With r²SCAN, we obtain for AuPtNi2Sc4 (R-3m) an electronic density of states N(E_F) with SO coupling of 0.56 per eV per atom.
Calculations on CuAg2Sb (P4/mmm) with r²SCAN yield an electronic density of states N(E_F) with SO coupling of 0.27 per eV per atom.